Simulation summary

single CuInP2S6-type layer of AgLaP2Se6, relaxed from a polar start, dipole down
functional: LDA
remark: not checked against measurements
valence band maximum relative to the vacuum above: -5.983 eV
conduction band minimum relative to the vacuum above: -4.415 eV

parallel bilayer of Bi2Te3 in AbCaB AbCaB stacking, bottom-up stacking notation, uppercase anions
functional: rev-vdW-DF2
remark: not checked against measurements
valence band maximum relative to the vacuum above: -5.294 eV
conduction band minimum relative to the vacuum above: -4.604 eV

bilayer of GaSe-type GaInSe2 (Se-Ga-In-Se from the bottom) in AbbA BccB stacking, bottom-up stacking notation, uppercase anions
functional: LDA
remark: not checked against measurements
valence band maximum relative to the vacuum above: -5.933 eV
conduction band minimum relative to the vacuum above: -4.894 eV

a bilayer of ZrSSe (Se-Zr-S from the bottom) on PtSe2 in AbC AcB stacking, sites lettered from the bottom, anions in capitals, strained to a common lattice
functional: r2SCAN+rVV10
remark: not checked against measurements
valence band maximum relative to the vacuum above (at 0.24 of the way from Γ to K): -5.773 eV
share of the valence band maximum on layer 1 from the bottom: 83 %
share of the valence band maximum on layer 2 from the bottom: 17 %
conduction band minimum relative to the vacuum above (at M): -5.180 eV
share of the conduction band minimum on layer 1 from the bottom: 1 %
share of the conduction band minimum on layer 2 from the bottom: 99 %

parallel bilayer of GaSe-type AlSe in AbbA BccB stacking, bottom-up stacking notation, uppercase anions
functional: rev-vdW-DF2
remark: not checked against measurements
valence band maximum relative to the vacuum above: -5.781 eV
conduction band minimum relative to the vacuum above: -4.123 eV

AbA/BcB/CaC/AbA/CaC/AbA-stacked 6-layer WS2, bottom-up stacking notation, uppercase anions
functional: r2SCAN+rVV10
remark: not checked against measurements
valence band maximum relative to the vacuum above (at Γ): -5.343 eV
share of the valence band maximum on layer 1 from the bottom: 1 %
share of the valence band maximum on layer 2 from the bottom: 7 %
share of the valence band maximum on layer 3 from the bottom: 25 %
share of the valence band maximum on layer 4 from the bottom: 39 %
share of the valence band maximum on layer 5 from the bottom: 23 %

AbA/BcB/CaC/AbA/CaC/BcB-stacked 6-layer MoS2, bottom-up stacking notation, uppercase anions
functional: rev-vdW-DF2 with spin-orbit coupling
remark: not checked against measurements
valence band maximum relative to the vacuum above (at Γ): -5.430 eV
share of the valence band maximum on layer 1 from the bottom: 1 %
share of the valence band maximum on layer 2 from the bottom: 6 %
share of the valence band maximum on layer 3 from the bottom: 26 %
share of the valence band maximum on layer 4 from the bottom: 42 %
share of the valence band maximum on layer 5 from the bottom: 22 %

a 3-layer stack of α-In2Se3-type In2S3 (fourfold side down) in AbBcA BcCaB CaAbC stacking, sites lettered from the bottom, anions in capitals
functional: optB86b-vdW
remark: not checked against measurements; rough, as the gap is nearly or fully closed
valence band maximum relative to the vacuum above: -7.160 eV
conduction band minimum relative to the vacuum above: -7.204 eV

2L CdI2 with antiparallel AbC-AcB stacking order, bottom-up stacking notation, uppercase anions
functional: LDA
remark: not checked against measurements
valence band maximum relative to the vacuum above: -6.279 eV
conduction band minimum relative to the vacuum above: -4.115 eV

an α-In2Se3-type monolayer of AlGaTe3 (Te-Al-Te-Ga-Te from the bottom), the polar form is the one with its fourfold metal below, in the reversed form with its fourfold metal above, on the polar form's lattice
functional: r2SCAN+rVV10
remark: not checked against measurements; the polar form is unstable
valence band maximum relative to the vacuum above (at 0.30 of the way from Γ to M): -4.567 eV
conduction band minimum relative to the vacuum above (at M): -3.625 eV

a bilayer of GaSe-type GaInS2 (S-In-Ga-S from the bottom) on GaSe in AbbA CbbC stacking, sites lettered from the bottom, anions in capitals, strained to a common lattice
functional: optB86b-vdW
remark: not checked against measurements
valence band maximum relative to the vacuum above: -5.596 eV
conduction band minimum relative to the vacuum above: -4.500 eV

parallel bilayer of Sb2Te3 in AbCaB AbCaB stacking, bottom-up stacking notation, uppercase anions
functional: LDA
remark: not checked against measurements
valence band maximum relative to the vacuum above: -4.845 eV
conduction band minimum relative to the vacuum above: -4.458 eV

antiparallel bilayer of WGe2N4 in AbBcBbA BaAcAaB stacking, bottom-up stacking notation, uppercase anions
functional: LDA
remark: not checked against measurements
valence band maximum relative to the vacuum above: -5.386 eV
conduction band minimum relative to the vacuum above: -4.217 eV

α-In2Se3-type monolayer of Ga2Se2Te (Se-Ga-Te-Ga-Se from the bottom), initialized polar with the tetrahedrally coordinated metal underneath the octahedrally coordinated one, then relaxed
functional: r2SCAN
remark: not checked against measurements; rough, as the gap is nearly or fully closed; the polar form is unstable; another form is lower than the polar one
valence band maximum relative to the vacuum above: -5.370 eV
conduction band minimum relative to the vacuum above: -5.256 eV

single-layer NbOI2 with the NbOI2 structure, subjected to +4% biaxial strain, after structural optimization of a polar input geometry
functional: r2SCAN
remark: not checked against measurements
valence band maximum relative to the vacuum above: -5.481 eV
conduction band minimum relative to the vacuum above: -4.070 eV

GaSe-type In2SeTe homobilayer with Se-terminated inner faces and Te-terminated outer faces in AbbA CbbC stacking, In pairs in the middle of each layer, bottom-up stacking notation, uppercase anions
functional: rev-vdW-DF2
remark: not checked against measurements
valence band maximum relative to the vacuum above: -5.344 eV
conduction band minimum relative to the vacuum above: -4.650 eV

a bilayer of α-In2Se3-type Ga2Te3 (fourfold side down) in AbBcA CbBaC stacking, sites lettered from the bottom, anions in capitals
functional: r2SCAN+rVV10
remark: not checked against measurements; rough, as the gap is nearly or fully closed; a layer's own planes slip at some shifts, so it may keep its form only by symmetry
valence band maximum relative to the vacuum above (at 0.30 of the way from Γ to M): -5.380 eV
share of the valence band maximum on layer 1 from the bottom: 0.00 %
share of the valence band maximum on layer 2 from the bottom: 100 %
conduction band minimum relative to the vacuum above (at M): -5.384 eV
share of the conduction band minimum on layer 1 from the bottom: 94 %
share of the conduction band minimum on layer 2 from the bottom: 6 %

bilayer of GaSe-type GaInS2 (S-In-Ga-S from the bottom) on SnS2 in AbC BaaB stacking, stacking notation starts at the bottom, capitals mark anions, common in-plane lattice imposed on the layers
functional: r2SCAN+rVV10
remark: not checked against measurements
valence band maximum relative to the vacuum above (at 0.28 of the way from Γ to K): -6.333 eV
share of the valence band maximum on layer 1 from the bottom: 14 %
share of the valence band maximum on layer 2 from the bottom: 86 %
conduction band minimum relative to the vacuum above (at M): -4.824 eV
share of the conduction band minimum on layer 1 from the bottom: 98 %
share of the conduction band minimum on layer 2 from the bottom: 2 %

α-In2Se3-type AlInSSe2 monolayer, atomic planes Se/Al/S/In/Se from bottom to top, initialized polar with the tetrahedrally coordinated metal underneath the octahedrally coordinated one, then relaxed
functional: PBEsol
remark: not checked against measurements
valence band maximum relative to the vacuum above: -6.111 eV
conduction band minimum relative to the vacuum above: -4.996 eV

PtSSe (S/Pt/Se, bottom to top) atop monolayer SnS2, AbC BaC stacking, stacking notation starts at the bottom, capitals mark anions, common in-plane lattice imposed on the layers
functional: rev-vdW-DF2 with spin-orbit coupling
remark: not checked against measurements
valence band maximum relative to the vacuum above (at 0.34 of the way from Γ to K): -5.482 eV
share of the valence band maximum on layer 1 from the bottom: 13 %
share of the valence band maximum on layer 2 from the bottom: 87 %
conduction band minimum relative to the vacuum above (at M): -4.968 eV
share of the conduction band minimum on layer 1 from the bottom: 97 %
share of the conduction band minimum on layer 2 from the bottom: 3 %

a bilayer of PtSSe (Se-Pt-S from the bottom) on GaS in AbbA CaB stacking, sites lettered from the bottom, anions in capitals, strained to a common lattice
functional: LDA
remark: not checked against measurements
valence band maximum relative to the vacuum above: -6.443 eV
conduction band minimum relative to the vacuum above: -5.008 eV

6-layer WSe2 (AbA/CaC/BcB/CaC/AbA/BcB stacking), bottom-up stacking notation, uppercase anions
functional: LDA
remark: not checked against measurements
valence band maximum relative to the vacuum above: -5.161 eV
conduction band minimum relative to the vacuum above: -4.238 eV

bilayer of GaSe-type GaInS2 (S-Ga-In-S from the bottom) on ZrS2 in AbC BccB stacking, stacking notation starts at the bottom, capitals mark anions, common in-plane lattice imposed on the layers
functional: rev-vdW-DF2 with spin-orbit coupling
remark: not checked against measurements
valence band maximum relative to the vacuum above (at 0.21 of the way from Γ to K): -6.697 eV
share of the valence band maximum on layer 1 from the bottom: 16 %
share of the valence band maximum on layer 2 from the bottom: 84 %
conduction band minimum relative to the vacuum above (at M): -5.793 eV
share of the conduction band minimum on layer 1 from the bottom: 99 %
share of the conduction band minimum on layer 2 from the bottom: 1 %

bilayer In2Te3 in the α-In2Se3 structure with oppositely polarized layers (octahedral sides inward, AbBcA BaCcB stacking), bottom-up stacking notation, uppercase anions
functional: optB86b-vdW
remark: not checked against measurements; a layer's own planes slip at some shifts, so it may keep its form only by symmetry
valence band maximum relative to the vacuum above: -4.642 eV
conduction band minimum relative to the vacuum above: -4.290 eV